With r2SCAN, we obtain for Co2ScZn [Fm-3m, cubic] a ΔH_f of -0.1 eV atom⁻¹.
Calculations on O4WYb [Pbcn, orthorhombic] with r2SCAN yield a volumetric mass density of 8.79 g/cc, an energy relative to competing phases of 12 meV/atom and an E_coh of 6.42 eV atom⁻¹.
With r2SCAN+rVV10, we obtain for As2BeSr2 [Pmmn, orthorhombic] a volumetric mass density of 4.40 g/cc, an energy relative to competing phases of 30 meV/atom and an E_coh of 3.87 eV atom⁻¹.
Calculations on Al2C [P63/mmc] with r2SCAN yield a ΔH_f of -0.1 eV atom⁻¹.
With r2SCAN+U, we obtain for O7P2V [I2_12_12_1, orthorhombic] a calculated band-gap energy of 2.6 eV.
With the study of adsorption in BEEF-vdW (on RPBE's structures), we obtain for the (111) surface of C54 Si2Ti [Fddd, orthorhombic] (slab: large) a BEEF-vdW ensemble uncertainty in the H adsorption energy of 0.06 eV, a BEEF-vdW ensemble uncertainty in the N adsorption energy of 0.29 eV and a BEEF-vdW ensemble standard deviation of E_ads(H) − E_ads(N) of 0.25 eV.
Calculations on the (110) surface of full-Heusler Fe2SiTi (no spin) with PBEsol yield a work function of 4.5 eV.
With r2SCAN+rVV10, we obtain for N2TeZr2 [I4/mmm, tetragonal] a volumetric mass density of 6.49 g/cc, an energy relative to competing phases of 76 meV/atom and an E_coh of 6.44 eV atom⁻¹.
With r2SCAN+rVV10, we obtain for InSnI3 [R-3] a magnetic moment per atom of 0.0 μB per atom.
Calculations on BaHfSe3 [Pnma, orthorhombic] with HSE06 yield a calculated band-gap energy of 1.6 eV.
Calculations on RuTa3 [Fm-3m, cubic] with r2SCAN yield a modulus of rigidity of 85 GPa and a modulus of elasticity of 229 GPa.
Calculations on FLaMn3O23Se8 [P1, triclinic] with HSE06 (remark: the magnetic order is undecided) yield a magnetic moment per atom of 0.1 μB per atom.
With r2SCAN, we obtain for the (010) surface of TaNb5HgBi [Cmcm] (remark: on (010), O next to Hg, H to Nb) a DFT-r2SCAN energy of side-by-side H2O dissociation products of 1.20 eV.
With HSE06, we obtain for Al18Ga4Mg2Na2NiO41Ti2 [C2/m, monoclinic] a calculated smallest direct gap of 3.97 eV.
Experiment gives Nb2O5 (phase not stated) a band gap of 3.4 eV (n-type). With HSE06, we obtain for Nb2O5 [I-4] a calculated band-gap energy of 3.7 eV.
With r2SCAN, we obtain for the (0001) surface of Al5Ga3O12 [R3, rhombohedral] a surface formation energy of 1.6 J m-2.